DFT results

[TASK] C4H10N4Se2 (P-1), at 4 GPa: calculated band gap = 3.61 eV